Simulation summary

Calculations on the Fe (0001) surface (R-3m) (3.9 Å film) with DFT (r2SCAN) yield a WF of 5.10 eV. Experimentally, Fe (Im-3m) has a work function of 4.63 eV (approximate, photoelectric threshold).

Calculations on CuAg5Sn2Sb2 (Pm) with hybrid DFT (HSE06) yield a D(E) averaged from about 0.4 eV below to about 0.4 eV above EF of 0.336 states/eV per atom and an Ag3SnSb–Cu3SnSb mixing energy (P21/m endmembers as reference) of 6.631 meV atom⁻¹.

Calculations on a Pb-for-Sn substitution (Pb_Sn) in BaLa2SnO6 (P2_1/c) (1 in 4) with RS-DDH yield a calculated largest energy gap near the Fermi level of 4.918 eV and a calculated occupied-unoccupied gap of 4.918 eV.

With DFT (r2SCAN), we obtain for a Ni-for-Pt substitution (Ni_Pt) in SrPt2GaAl (I-4m2) (1 in 10) a D(E) averaged from about 0.4 eV below to about 0.4 eV above EF of 0.452 states/eV per atom.

Calculations on MgAlGaSe2Te2 (C2) with DFT (r2SCAN) yield an enthalpy of formation of -0.84 eV atom⁻¹.

Calculations on the MnSe2O5 (0 0 1) surface (C2/c) (12.7 Å film) with hybrid DFT (HSE06) yield a mean nearest-neighbor separation of 1.736 Å, a film thickness (nucleus to nucleus) of 12.04 Å and a minimum nearest-neighbour distance of 1.646 Å.

With hybrid DFT (HSE06), we obtain for Zr6Al2InN3 (Cmcm) a calculated bandgap of 0.00 eV.

With DFT (r2SCAN), we obtain for BeTe (F-43m) an electron band mass of 0.36 m_0.

Calculations on the L12 Fe3Ga (3 1 1) surface (4.3 Å film) with hybrid DFT (HSE06) yield a WF of 4.49 eV.

With DFT (PBEsol), we obtain for Y8Sb3Te4 (C2/m) a D(E) averaged from about 0.4 eV below to about 0.4 eV above EF of 0.465 states/eV per atom.

Calculations on the Hf4TiN5 (1 1 0) surface (I4/m) (10.0 Å film) with DFT (r2SCAN) yield an E_surf of 2.44 J/m^2.

With DFT (PBEsol), we obtain for Ca6Sn2O (P-3m1) an enthalpy of formation of -1.13 eV atom⁻¹.

Calculations on Ti4N (Pm-3m) with PET-OMAD-S (machine-learned potential) yield a compression modulus of 152 GPa.

With hybrid DFT (HSE06), we obtain for SrY2S3 (P-3m1) (remark: doubtful: it includes the strain energy of another functional's geometry) an enthalpy of formation of -2.24 eV atom⁻¹.

Calculations on the MgScPd4Sn2 (11-20) surface (R-3m) (6.8 Å film) with r2SCAN+SOC yield a WF of 4.27 eV.

Calculations on AuBi (P6_3/mmc) with DFT (PBEsol) yield a D(E) averaged from about 0.4 eV below to about 0.4 eV above EF of 0.394 states/eV per atom.

With hybrid DFT (HSE06), we obtain for a neutral vacancy on the Nb sublattice (V_Nb) (site 1 of 5) in TaNb12Sb3 (Pmmm) (32-atom cell) a D(E) averaged from about 0.4 eV below to about 0.4 eV above EF of 0.647 states/eV per atom.

With HSE06+D3(BJ), we obtain for MgSn7O8 (Amm2) a calculated minimum direct band gap of 2.455 eV and a directional harmonic mean hole mass ⟨1/mh*⟩⁻¹ of 2.881 m_0.

With MACE-MPA-0 (machine-learned potential), we obtain for neutral interstitial O (O_i) in Sn3GeO8 (Cm) (36-atom cell, from the pure elements) a ΔEf of 1.45 eV.

Calculations on a neutral Cu vacancy (next to 5 Cu, 4 Ga and 2 Sc) in Sc3Cu6Ga5 (C2/m) (28-atom cell) with DFT (PBEsol) yield a D(E) averaged from about 0.4 eV below to about 0.4 eV above EF of 0.517 states/eV per atom.

With B1WC, we obtain for Rb2PdI2Br4 (I4/mmm) a calculated largest energy gap near the Fermi level of 1.389 eV and a calculated occupied-unoccupied gap of 1.389 eV.

Calculations on UCu2P2 (P-3m1) with DFT-LDA yield a magnetic moment per atom of 0.40 μB per atom.

With DFT (r2SCAN), we obtain for Pt2SeS2Te (P1) (remark: doubtful: it includes the strain energy of another functional's geometry) a Pt2Se3Te–Pt2S3Te mixing energy (Cm endmembers as reference) of 12.90 meV atom⁻¹.

With rev-vdW-DF2, we obtain for the Nb4Rh (0001) surface (R-3m) (13.8 Å film) a WF of 4.02 eV.